Calculated properties

Bi2GaScS6 (space group Pm, no. 6)
functional: WC
energy of formation: -0.79 eV/atom

In4NP2As (space group P-4m2, no. 115)
functional: r2SCAN
volume: 23.4 Å³/atom

LaK2RbBr6 (space group R3, no. 146)
functional: optB88-vdW
energy of formation: -2.17 eV/atom

VTiB4 (space group Immm, no. 71)
functional: r2SCAN
density: 4.842 g/cm³
mean distance to the nearest neighbour: 1.931 Å
lattice constant a: 3.007 Å
lattice constant b: 5.202 Å
lattice constant c: 6.228 Å
mean distance from the Ti site to its 12 nearest neighbours: 2.332 Å

RhCsTe2 (space group R-3m, no. 166)
functional: PBEsol
lowest optical phonon at the zone centre (negative if imaginary): 53.77 cm⁻¹

V2HfSrO8 (space group P-3m1, no. 164)
functional: r2SCAN
mean electron mass: 1.26 m_e

MgCuCaSi2 (space group I-4m2, no. 119), on the lattice of CaAgMgSi2
functional: PET-MAD-S 1.6 (machine-learned potential)
remark: without LO-TO splitting
top optical phonon: 368 cm-1

Sn3Si7 (space group I-4m2, no. 119), -1% biaxial strain in the (001) plane
functional: HSE12s
calculated band gap: 0.00 eV